Calculated properties

Compound; Symmetry; Functional; Theoretical bandgap energy [eV]
monoclinic Zn3In4Te9; No. 5; DFT-HSE06; 1.64
cubic Ti5Ni8Ga3; No. 221; DFT-PBEsol; 0.00
U2Ir3Si; P63/mmc; DFT-r2SCAN; 0.00
orthorhombic Sr3ScInSb4; No. 31; DFT-r2SCAN; 0.90
cubic cesium hexafluorosilicate (Cs2SiF6); No. 225; DFT-HSE06; 9.33
orthorhombic HfGeTe3; No. 62; r²SCAN+rVV10; 0.29
orthorhombic MnTi2O6; No. 60; DFT-HSE06; 3.02
rhombohedral MgZrS3; No. 148; G0W0 with spin-orbit coupling; 2.70
monoclinic Bi2Sc4Se9; No. 12; r²SCAN+rVV10; 1.23
orthorhombic LaVF7; No. 59; r²SCAN+U+rVV10; 1.52
tetragonal copper manganese arsenide; No. 129; DFT-HSE06; 0.00
monoclinic YBiIrSe5; No. 12; r²SCAN+rVV10; 0.87
LaFe5P3; Cmcm; DFT-r2SCAN; 0.00
tetragonal CdAl2GeAs4; No. 121; DFT-HSE06; 1.77
rhombohedral Y10O10Te3SCl2; No. 160; DFT-HSE06; 1.52
rhombohedral Sb2TeSe2; No. 166; G0W0 with spin-orbit coupling; 0.14